DFT results

rhombohedral ZnGa₂GeO₆ (space group R3)
functional: a fit to the RPA's screening (on r2SCAN's bands)
inverse screening length μ: 1.51 Å⁻¹

Mo6C2H (space group P-31m)
functional: r²SCAN
enthalpy of formation: -0.04 eV/atom

cubic PtBi₂ (space group Fm3̄m)
functional: r2SCAN+rVV10
ρ_calc: 13.07 g/cc
crystal binding energy relative to isolated atoms: 3.94 eV/atom
DOS at the Fermi level: 0.36 per eV per atom
experiment: PtBi2 (pyrite, Pa-3): density = 13.526 g/cm³ (298 K)

tetragonal NaGe (space group P4/mmm)
functional: r²SCAN
lowest plasma energy ħω_p over all polarisations: 4.39 eV
solar-weighted absorptance of a planar surface: 22 %
Q_LSP (−ε′/ε″) at 633 nm: 6.68
R(633 nm): 66 %
daylight transmittance at a film thickness of 10 nm: 57 %
reflectivity difference ΔR between polarisations at λ = 633 nm: 86 points

rhombohedral TlNi₂S₃ (space group R3̄m)
functional: HSE
computed Eg^dir: 1.31 eV

ScNb5Ga2Si2 (space group Amm2)
functional: PBEsol, quasi-harmonic to first order
αL (directional mean, 300 K, PBEsol): 7.2 ppm/K
average linear thermal expansion coefficient from 300 to 1000 K calculated with PBEsol: 7.8 ppm/K
GGA-PBEsol mean Grüneisen coefficient at room temperature: 1.57
thermal pressure coefficient αK_T at room temperature (PBEsol): 3.62 MPa/K

orthorhombic KAuS (space group Cmcm)
functional: HSE
remark: without LO-TO splitting
highest optical phonon frequency at Γ: 345 1/cm

monoclinic TiO(SeO₃) (space group P2₁/c)
functional: HSE
ε∞: 3.89
frequency of the lowest Γ-point optical mode: 57 1/cm
highest zone-centre phonon wavenumber with the longitudinal-optical (LO) correction: 968 1/cm